DFT results

HfC (Fm-3m), Mn migration by the interstitial mechanism
functional: RPBE on r2SCAN geometries
magnetic moment of Mn at the transition state: 1.09 Bohr magnetons

ScAl (Pm-3m), vacancy-mediated migration of manganese, Al-site substitutional–vacancy pair, vacancy also on the Al site
functional: PBEsol on r2SCAN geometries
local magnetic moment on Mn in the most stable configuration: 0 Bohr magnetons